Simulation summary

* IF5 (I4mm): DFT-r2SCAN mean electron effective mass 1.46 m_e
* TiO2 (No. 137): r2SCAN+rVV10 mean electron effective mass 0.86 m_e; vs observed: TiO2 (anatase, I41/amd): electron mass = 1 m_e (approximate)
* KLu2AgS4 (R3m): DFT-r2SCAN mean electron effective mass 0.79 m_e
* NaCaBiCl6 (P312): r2SCAN+rVV10 mean electron effective mass 1.22 m_e
* HfSnO4 (Cmmm): r2SCAN+rVV10 mean electron effective mass 0.37 m_e
* Bi3LaO4I4 (No. 38): DFT-r2SCAN mean electron effective mass 0.30 m_e
* YGaF6 (R-3): r2SCAN+rVV10 mean electron effective mass 0.59 m_e
* ilmenite-type SnCaO3: r2SCAN+rVV10 mean electron effective mass 0.39 m_e
* MgAg2F4 (No. 139): DFT-r2SCAN mean electron effective mass 0.50 m_e
* InKClF3 (No. 63): r2SCAN+rVV10 mean electron effective mass 0.63 m_e